CuMgSTe in P4/mmm, external pressure of 1.5 GPa
functional: DFT (PBEsol)
electronic density of states near the Fermi level (within about 0.2 eV): 0.411 states/eV per atom
average electron speed at the Fermi level: 5.350 10⁵ m/s

B4C4La in P-6m2
functional: PBEsol+D3(BJ)
electronic density of states near the Fermi level (within about 0.2 eV): 0.405 states/eV per atom

Al5ScTi4 in P4/mmm
functional: DFT (PBEsol)
remark: doubtful
electronic density of states near the Fermi level (within about 0.2 eV): 0.887 states/eV per atom

Sr3C in Cmme, at 2 GPa
functional: DFT-LDA
electronic density of states near the Fermi level (within about 0.2 eV): 1.081 states/eV per atom

Al3LaMg4 in P4/mmm, lattice fixed to that of Mg4LaGa3
functional: r2SCAN meta-GGA
electronic density of states near the Fermi level (within about 0.2 eV): 0.349 states/eV per atom
Voigt–Reuss–Hill shear modulus: 35.69 GPa
Young's modulus (Voigt–Reuss–Hill average): 90.27 GPa
C11: 103.6 GPa
C12: 43.59 GPa
C13: 43.11 GPa

Ba2NiPtSe6 in P-3m1
functional: r2SCAN meta-GGA
electronic density of states near the Fermi level (within about 0.2 eV): 0.300 states/eV per atom

Bi4Hf5 in I4/m, under biaxial strain of +1.6% in the (001) plane
functional: MS0
electronic density of states near the Fermi level (within about 0.2 eV): 0.900 states/eV per atom

NbPb2TaY2 in P-4m2
functional: r2SCAN meta-GGA
electronic density of states near the Fermi level (within about 0.2 eV): 0.897 states/eV per atom

OSc6 in P-31m
functional: WC
electronic density of states near the Fermi level (within about 0.2 eV): 1.540 states/eV per atom

Al5CuRh4 in P4/mmm
functional: DFT (PBEsol)
electronic density of states near the Fermi level (within about 0.2 eV): 0.241 states/eV per atom

BaCuO6S in P312
functional: GAM
electronic density of states near the Fermi level (within about 0.2 eV): 0.522 states/eV per atom
spin polarisation near the Fermi level: 85.82 %
maximum spin magnetic moment on a single atom: 0.264 μB

tantalum carbide in P63/mmc, wurtzite input cell
functional: r2SCAN meta-GGA
electronic density of states near the Fermi level (within about 0.2 eV): 0.402 states/eV per atom
average electron speed at the Fermi level: 6.574 10⁵ m/s
energy relative to the rock-salt phase: 137.3 meV/atom

AsGa4NP2 in P3m1, external pressure of 7.5 GPa
functional: DFT (PBEsol)
electronic density of states near the Fermi level (within about 0.2 eV): 0.062 states/eV per atom

B4P2BiSb in P3m1
functional: DFT-LDA
electronic density of states near the Fermi level (within about 0.2 eV): 0.093 states/eV per atom

AlMn2Sn in P4/mmm
functional: HLE17
electronic density of states near the Fermi level (within about 0.2 eV): 0.615 states/eV per atom
average electron speed at the Fermi level: 3.836 10⁵ m/s
spin polarisation near the Fermi level: -58.42 %
maximum spin magnetic moment on a single atom: 3.352 μB

Ir7Sn in Fm-3m, on the lattice of Pt7Sn
functional: WC
electronic density of states near the Fermi level (within about 0.2 eV): 0.923 states/eV per atom

Al3PtY4 in Pmm2, under biaxial strain of -1.5% in the (010) plane
functional: r2SCAN meta-GGA
electronic density of states near the Fermi level (within about 0.2 eV): 0.719 states/eV per atom
E(ε) − E(0): 3.851 meV/atom
half-trace of the in-plane stress tensor (compression negative): -1.767 GPa

MoPt7 in P-6m2
functional: WC
electronic density of states near the Fermi level (within about 0.2 eV): 1.294 states/eV per atom

CuPbSr in P63/mmc, lattice fixed to that of SrCuGe
functional: r2SCAN meta-GGA
electronic density of states near the Fermi level (within about 0.2 eV): 0.536 states/eV per atom

LuAuTe2 in R-3m
functional: r2SCAN+SOC
electronic density of states near the Fermi level (within about 0.2 eV): 0.062 states/eV per atom

AlAuZn2 in P4/mmm, lattice fixed to that of Ag2AuAl
functional: DFT (PBEsol)
electronic density of states near the Fermi level (within about 0.2 eV): 0.332 states/eV per atom
C11: 70.20 GPa
C12: 73.64 GPa
C13: 66.23 GPa
C33: 106.2 GPa
C44: -3.70 GPa

GeMo in Pnma
functional: HSE06 hybrid DFT
electronic density of states near the Fermi level (within about 0.2 eV): 0.177 states/eV per atom

Ag2AuSn4 in C2/m, under biaxial strain of +3% in the (001) plane
functional: HSE06 hybrid DFT
electronic density of states near the Fermi level (within about 0.2 eV): 0.340 states/eV per atom

AlCuNi in P3m1
functional: vdW-DF-cx
electronic density of states near the Fermi level (within about 0.2 eV): 0.695 states/eV per atom

GeNi3PtSi in P-6m2, lattice fixed to that of CoNi3SiGe
functional: DFT (PBEsol)
electronic density of states near the Fermi level (within about 0.2 eV): 0.506 states/eV per atom

tungsten digermanide in I4/mmm
functional: SCAN
electronic density of states near the Fermi level (within about 0.2 eV): 0.208 states/eV per atom
average electron speed at the Fermi level: 4.626 10⁵ m/s

NiRuF6 in P312
functional: AM05
electronic density of states near the Fermi level (within about 0.2 eV): 0.596 states/eV per atom
spin polarisation near the Fermi level: -99.62 %
maximum spin magnetic moment on a single atom: 1.639 μB

AlCuGaPt in F-43m
functional: DFT (PBEsol)
electronic density of states near the Fermi level (within about 0.2 eV): 0.237 states/eV per atom
average electron speed at the Fermi level: 10.72 10⁵ m/s

Ba2O6PrRu in P4/mmm, uniaxially strained by +4.5% along [100], zero transverse strain
functional: DFT (PBEsol)
remark: doubtful
electronic density of states near the Fermi level (within about 0.2 eV): 0.604 states/eV per atom
spin polarisation near the Fermi level: 7.93 %
E(ε) − E(0): 19.53 meV/atom

SrCd2Au2Al2 in R-3m
functional: r2SCAN meta-GGA
electronic density of states near the Fermi level (within about 0.2 eV): 0.378 states/eV per atom

In2Ni3Sn3 in R-3m
functional: DFT (PBEsol)
electronic density of states near the Fermi level (within about 0.2 eV): 0.526 states/eV per atom

PbZnSTe in R3m, at 0.5 GPa
functional: DFT (PBEsol)
electronic density of states near the Fermi level (within about 0.2 eV): 0.143 states/eV per atom